Within PBE+D3(BJ), As substituting for Te (site 1 of 6) in W2SeTe3 (space group Pm) (1 in 12) is found to have an energy of substitution of 0.60 eV.
Within PBE, a substitutional palladium impurity (Pd_Ni) in Ni (1 out of 27) is found to have an energy of substitution of 0.24 eV.
An indium substitutional on gallium (In_Ga) (site 2 of 3) in AlGaSb2 (space group Pm) (1 out of 6) was studied in r²SCAN, where its energy of substitution equals 0.08 eV.
A bismuth substitutional on vanadium (Bi_V) in VTiHf2N4 (space group P2/m) (1 out of 4) was studied in PBE (remark: doubtful), where its energy of substitution equals 6.68 eV.
P substituting for Sb in Al3InSb4 (space group P-43m) (1 in 16) was studied in revPBE (remark: doubtful: it includes the strain energy of another functional's geometry), where its energy of substitution equals -0.35 eV.
Within SCAN, a tin substitutional on lead (Sn_Pb) in PbSiGe2 (space group R3m) (1 out of 7) (remark: doubtful: it includes the strain energy of another functional's geometry) is found to have an energy of substitution of -0.47 eV.
A fluorine substitutional on nitrogen (F_N) (site 2 of 4) in MoWN2 (space group P3m1) (1 out of 16) was studied in PBE, where its energy of substitution equals 1.24 eV.
Si substituting for Sb in LiSrSb (space group Pnma) (1 in 8) was studied in r²SCAN, where its energy of substitution equals 2.73 eV.
A phosphorus substitutional on selenium (P_Se) (site 2 of 4) in Hf3WSe8 (space group Pmm2) (1 out of 16) was studied in PBE+D3(BJ) (remark: doubtful), where its energy of substitution equals 1.78 eV.
An oxygen substitutional on nitrogen (O_N) (site 1 of 3) in Ti4ZrN5 (space group R-3m) (1 out of 20) was studied in r²SCAN, where its energy of substitution equals -1.67 eV.
A germanium substitutional on arsenic (Ge_As) in RhAsI (space group P3m1) (1 out of 9) was studied in SevenNet-l3i5 (machine-learned potential) (remark: doubtful: it includes the strain energy of another functional's geometry), where its energy of substitution equals 0.09 eV.
Within LDA, a chlorine substitutional on oxygen (Cl_O) (next to 3 Sn) in SnHfO4 (space group P-3m1) (1 out of 16) (remark: doubtful: it includes the strain energy of another functional's geometry) is found to have an energy of substitution of 2.45 eV.